DFT results

[r²SCAN] trigonal HfTa₃C₂ [P3̄m1]: bulk modulus = 233 GPa
[r²SCAN] orthorhombic HfMoSi [Pnma]: ratio of the second-greatest to the greatest of the three principal plasma energies = 0.96, share of sunlight that a flat surface absorbs = 45 %, transmittance of daylight through a film 200 nm thick = 0.00 %, plasmonic quality −ε1/ε2 at 555 nm = 0.00, reflectance at 555 nm = 53 %, contrast of the reflectance between polarisations at 555 nm = 2 points
[r²SCAN] orthorhombic V₅InC₂ [Immm]: net moment = 0.0 μB/atom
[r²SCAN] mullite-type BiMn₂O₅: shear modulus = 75 GPa, Young's modulus = 192 GPa
[r2SCANh] triclinic BGGS (BaGa₂GeS₆) [P1]: net moment = 0.0 μB/atom
[r²SCAN] HfNi4As2 [P42/mnm], (110) surface, no spin: surface energy = 1.5 J/m2
[Boltzmann equation in r2SCAN] Ag2GaBS4 [I-4]: share of the lattice thermal conductivity that is tunnelling between modes at 300 K by the Boltzmann equation in r2SCAN = 14.43 %, ratio of the best direction's lattice thermal conductivity to the worst's at 300 K by the Boltzmann equation in r2SCAN = 1.29, lattice thermal conductivity in its worst direction at 300 K by the Boltzmann equation in r2SCAN = 0.80 W/(m K), mean width of the phonons, as a share of their frequency, at 300 K by the Boltzmann equation in r2SCAN = 3.56 %, mean lattice thermal conductivity at 300 K by the Boltzmann equation in r2SCAN = 0.96 W/(m K)
[r²SCAN] trigonal CaAg₂Te₂ [P3̄m1], (0001) facet: surface energy = 0.3 J/m2
[r²SCAN] LaPd2Ga [Pnma]: computed band gap = 0.0 eV
[r²SCAN] orthorhombic yttrium orthoaluminate: density = 5.35 g/cm³, energy above competing phases = -1 meV/atom, cohesive energy = 6.88 eV/atom; vs measured: density = 5.37 g/cm³ (perovskite, single crystal)
[AMSET without the carriers' screening of phonons (r2SCAN's bands fitted to HSE06's, with spin-orbit coupling)] Mg2ZnAs2 [P3m1]: mobility of holes at 900 K by AMSET = 10 cm²/(V s), peak power factor with holes at 900 K by AMSET = 15.9 μW/(cm K²), Seebeck coefficient with 10¹⁹ holes per cm³ at 900 K by AMSET = 422 μV/K, peak figure of merit with holes at 900 K for an assumed lattice = 0.60, mobility of holes at 900 K by AMSET along the second-best axis = 7 cm²/(V s), rate at which polar phonons scatter holes in the pure crystal at 900 K = 251.7 per ps
[phonons alone in r2SCAN, at 300 K] Zr3GaC [Cmcm]: mean free path of electrons at 300 K in r2SCAN, with any correction for spin-orbit coupling = 3.7 nm, phonon-limited resistivity at 300 K in r2SCAN, with any correction for spin-orbit coupling = 40.90 μΩ cm
[r²SCAN] beta-RuP4 [P-1]: bulk modulus = 157 GPa
[r2SCAN+rVV10] trigonal SrMg₅Bi₄ [P3̄m1]: net moment = 0.0 μB/atom
[r²SCAN] orthorhombic Fe₅Co [Cmmm]: energy of formation = -0.1 eV/atom
[G0W0@r2SCAN] InGeSe [R-3m], start: r²SCAN: least direct gap by G0W0 from r2SCAN = 0.78 eV, excess of the least direct gap over the band gap by G0W0 from r2SCAN = 0.00 eV
[r2SCAN with the gap of HSE06, with independent particles] zinc silicate-III: film's extinction coefficient k at 532 nm = 0.00, film's refractive index n at 532 nm = 1.70
[r²SCAN] hexagonal ZrNbGa [P6₃/mmc]: density = 7.67 g/cm³, energy above competing phases = 61 meV/atom, cohesive energy = 5.43 eV/atom, states at Fermi level = 0.42 per eV per atom
[r2SCAN+rVV10] PrPd2Sn4 [Cmcm], (010) surface: work function = 4.4 eV
[r²SCAN] tetragonal PtSe [P4₂/mmc]: energy of formation = -0.4 eV/atom
[r2SCAN+rVV10] rock-salt lead sulfide: density = 7.58 g/cm³, cohesive energy = 3.76 eV/atom; vs measured: density = 7.5 g/cm³ (cubic), cohesive energy = 570 kJ/mol (heats of formation)
[isotropic Eliashberg theory in r2SCAN] tetragonal Li₃TiIn₄ [P4/mmm]: superconducting temperature by isotropic Eliashberg theory = 1.0 K
[anisotropic Eliashberg theory in r2SCAN] hexagonal LaScZn₄ [P6/mmm]: superconducting temperature by anisotropic Eliashberg theory in r2SCAN = 1.1 K
[HSE06+D3] Tm₃Al₅O₁₂ garnet (remark: 4f levels left out): computed band gap = 6.6 eV
[G0W0@r2SCAN] monoclinic Sc₂(SO₄)₂(SeO₄) [Pc]: computed least direct gap by G0W0, before the exciton = 7.85 eV
[r²SCAN] cubic Mg₄Rh₇As₆ [Im3̄m]: width of the hyperbolic range of photon energy = 0.00 eV, least plasma energy over polarisations = 2.57 eV, ratio of the second-greatest to the greatest of the three principal plasma energies = 1, contrast of the reflectance between polarisations at 633 nm = 0 points
[r²SCAN] Y3InC [Pm-3m]: net moment = 0.0 μB/atom
[rev-vdW-DF2] hexagonal Pt₂B [P6₃/mmc]: energy of formation = -0.2 eV/atom
[derived from AMSET without the carriers' screening of phonons (r2SCAN's bands fitted to HSE06's, with spin-orbit coupling), and from the phonons' Boltzmann equation (r2SCAN)] orthorhombic Ag₂CdGeS₄ [Pna2₁]: peak figure of merit with holes at 600 K for the lattice scaled from 300 K = 0.67
[HSE06] CaBi2Te4 [R-3m]: computed least direct gap = 1.11 eV
[r²SCAN] Lu6Te2S [P21/c]: volume = 26 Å³/atom
[r²SCAN] Na3Pt4Ge4 [I-43m]: plasma energy in r2SCAN = 3.69 eV, resistivity at 300 K of a square wire 8 nm wide in r2SCAN = 55.7 μΩ cm, phonon-limited resistivity at 77 K by Ziman's formula in r2SCAN = 5.17 μΩ cm, Drude lifetime of the electrons at 300 K in r2SCAN = 13.1 fs, rise of the phonon-limited resistivity with temperature at 300 K in r2SCAN = 0.353 % per K, ratio of the highest to the lowest resistivity by direction in r2SCAN = 1.00